Computed values

Within harmonic transition-state theory on RPBE//rev-vdW-DF2, the reaction AlH3(N(CH3)3)* → AlH2(N(CH3)3)* + H* on Ir(111) precovered with 11.6 F per nm² (1.03 nm² cell) (remark: the saddle has no imaginary mode on a rigid slab; may be too fast, as any rise to the separated fragments isn't counted) is found to have a log10(reaction probability per collision from the gas) at 300 °C, site blocking by the layer ignored of 0.0.
Within DFT-r2SCAN, a substitutional Al impurity at the O site (AlO) in IrO$_2$ (P4$_2$/mnm, tetragonal) is found to have a partial charge on aluminum from Bader analysis of 2.39 e, a local magnetic moment on Al of 0.0 μB, a relaxation volume ΔV$_{rel}$ of 7.7 Å³ and a closest Al-O contact of 1.81 Å.
PH3 adsorbed on Ru(0001) was studied in rev-vdW-DF2 (remark: this method missed its lab check on binding energies; some starts fell apart, so it may be short-lived), where its harmonic Gibbs free energy of adsorption at 10 Pa and 200 °C equals -0.50 eV, its harmonic Gibbs free energy of adsorption at 10 Pa and 300 °C equals -0.28 eV and its harmonic Gibbs free energy of adsorption at 10 Pa and 400 °C equals -0.06 eV.
Within optB88-vdW//r2SCAN+rVV10, the reaction O-H* + RuCpEt(CO)2 → O-RuEt(CO)2* + CpH (RuCpEt(CO)2 = dicarbonyl(cyclopentadienyl)(ethyl)ruthenium) on hydroxylated m-ZrO$_2$($\bar{1}$11), bridging OH coverage 4.5 nm⁻² (1.33 nm² supercell) (remark: r2SCAN+rVV10 missed its lab check on barriers) is found to have an energy barrier with respect to the adsorbed state of 1.14 eV and an E$_{TS}$ − E(separated reactants) of 0.19 eV.
A substitutional C impurity at the O site (CO) in polar orthorhombic HfO$_2$ (Pca2$_1$, orthorhombic) (charge-state-specific ground-state geometry) was studied in DD-r2SCAN (remark: the supercell may bias an open shell's anisotropy; not checked against measurements), where its min eig(P$_{ij}$), elastic dipole tensor, q = -1, E$_F$ − E$_{VBM}$ = 0 (positive for expansion) equals 3.7 eV, its median eigenvalue of P$_{ij}$ for q = -1 and E$_F$ = E$_v$ (positive = lattice expansion) equals 8.6 eV and its largest principal elastic dipole component, q = -1, Fermi level referenced to and set at the VBM (positive sign for lattice dilation) equals 11.7 eV.
the gas-phase dissociation TeO(OH)2 → Te(OH)2 + O was studied in r2SCAN-D4//ωB97X-D3(BJ) (remark: not checked against measurements), where its 0 K bond dissociation energy equals 4.33 eV.
polar orthorhombic ZrO$_2$ (space group 29) with cation-site Ba at 3.12% and compensating O vacancies on 1.56% of the O sublattice (fully relaxed at zero stress, one Zr$_{31}$BaO$_{63}$ special quasirandom structure, uniform switching path that exchanges the polar and spacer layers) was studied in DFT-PBEsol (remark: not checked against measurements), where its polarization switching barrier equals 48.7 meV per formula unit, its total energy change on polarization reversal with the dopant configuration frozen equals 26.4 meV per formula unit and its P$_{sp}$ (half the switching charge along c) equals 48.9 μC/cm2.
Within DFT-HSE06, low-density a-InGaZnO$_4$ (5.53 g/cm³) with interstitial H (structure 2, 168 atoms per cell) (remark: a learned potential made the glass; the activation energy is too high, to judge by measurements) is found to have a migration energy for long-range transport measured from the global-minimum site, charge state +1 of 1.44 eV.